Task: estimate the r²SCAN result for vanadium solute at the Σ11[1-10](113) symmetrical tilt grain boundary in face-centered cubic rhodium (site of lowest segregation energy, one solute atom per 0.84 nm²).
Answer: solute-to-nearest-Rh distance for the V solute 2.44 Å, V solute charge from Bader analysis 1.29 e and V_Vor(V solute) 13.4 Å3